Calculated properties

Within G0W0@ωB97X-D3(BJ)//ωB97X-D3(BJ), gaseous FNO (name: nitrosyl fluoride) (remark: not checked against measurements) is found to have a vertical ionization energy from occupied level 5 (counted from the HOMO, degenerate levels as one) of 20.1 eV, a vertical ionization energy from occupied level 6 (counted from the HOMO, degenerate levels as one) of 23.7 eV, a vertical ionization energy from occupied level 7 (counted from the HOMO, degenerate levels as one) of 36.7 eV and a vertical ionization energy from occupied level 8 (counted from the HOMO, degenerate levels as one) of 40.1 eV.